Task: estimate the r²SCAN+rVV10 result for antipolar ZrO<sub>2</sub> (orthorhombic, Pbca, No. 61) with site occupancies of 6.25% Sc (cation) and 3.12% Cl (anion) (zero pressure, one Zr<sub>30</sub>Sc<sub>2</sub>O<sub>62</sub>Cl<sub>2</sub> SQS).
Answer: effective coordination number of Cl 3.2 and mean bond length of Cl 2.507 Å

Task: estimate the r²SCAN+rVV10 result for ZrO<sub>2</sub>:Y,Cl (P21/c monoclinic) with 6.25% cation-site Y and 3.12% anion-site Cl (zero pressure, one Zr<sub>30</sub>Y<sub>2</sub>O<sub>62</sub>Cl<sub>2</sub> SQS).
Answer: effective coordination number of Cl 3.6 and mean bond length of Cl 2.610 Å